formula, case, theory, remark, nuclear quadrupole coupling constant C_Q of ¹⁷O [MHz], EFG asymmetry parameter η
amorphous InGaZnO4 of low density (4.75 g/cm³), "O atom (bonded to 3 In at 2.00 to 2.09 Å), defect-free, quenched sample 5", DFT (r2SCAN), such values missed their lab check; a learned potential made the glass, 5.06, 0.39